LiCu2I3 [Cmc21] was studied in r2SCAN+rVV10, where its formation energy equals -0.55 eV/atom.

Within r2SCAN+rVV10, 1T-Sc2CCl2 [P-3m1, trigonal] is found to have a formation energy of -1.88 eV/atom.